Calculated properties

wurtzite-structure GaN containing 16.7 at.% zinc and 16.7 at.% silicon relative to total cations, unstressed, disorder represented by a single Ga32Zn8Si8N48 quasirandom cell; DFT-LDA (remark: not checked against measurements); √(C33^D/ρ): 8.34 km/s
wurtzite-structure AlN containing 25 at.% magnesium and 25 at.% germanium relative to total cations, unstressed, disorder represented by a single Al24Mg12Ge12N48 quasirandom cell; DFT-LDA; √(C33^D/ρ): 9.28 km/s
wurtzite Al0.75Sc0.25N doped with 4.17% Y on the cation sites, unstressed, disorder represented by a single Al34Sc12Y2N48 quasirandom cell; DFT-LDA; √(C33^D/ρ): 8.81 km/s
wurtzite Zn0.67Mg0.33O with La on 8.33% of the cation sites and compensating vacancies on 4.17% of the cation sites, stress-free, one quasi-random Zn26Mg16La4O48 cell; r2SCAN+rVV10 (remark: not checked against measurements); √(C33^D/ρ): 6.22 km/s